optB88-vdW//rev-vdW-DF2 predicts that the reaction CH2CCHCH* + O* → CHCHCCH* + OH* on Ru(10-15) (remark: not checked against measurements) has a reaction energy (each species adsorbed separately) of 0.18 eV.

rev-vdW-DF2//r²SCAN+rVV10 gives the reaction SiH3(NiPr2) → C6H16NSi* + H* (by C-H scission; SiH3(NiPr2) = (diisopropylamino)silane) on bare Mo(110) (1.12 nm² cell) (remark: not checked against measurements) a reaction energy (from the separated reactants to the adsorbed products) of -2.90 eV.

rev-vdW-DF2//r²SCAN+rVV10 predicts that the reaction [CH3O3S]* + Ru(tmm)(CO)3 → [CH3O3S]Ru(tmm)(CO)2* + CO (Ru(tmm)(CO)3 = tricarbonyl(trimethylenemethane)ruthenium) at a full inhibitor layer of methanesulfonic acid (bound by MeSO3H + OH* → CH3SO3* + H2O; 3.4 per nm²), less one molecule per cell, on amorphous SiO2 with 4.1 OH per nm² (1.45 nm² cell) (remark: not checked against measurements; one patch of a glass that a learned potential made; the slab has a lower form) has a reaction energy (from the separated reactants to the adsorbed products) of 0.93 eV and a reaction energy (from the separated reactants to the separated products) of 1.18 eV.

optB88-vdW//rev-vdW-DF2 predicts that the reaction Ti(cyclo[CCHCHCHCH])(N(CH3)2)3* → Ti(N(CH3)2)3* + cyclo[CCHCHCHCH]* on N/Ti-terminated TiN(100) (remark: this method puts whole depositions too far uphill) has a reaction energy (each species adsorbed separately) of 0.94 eV.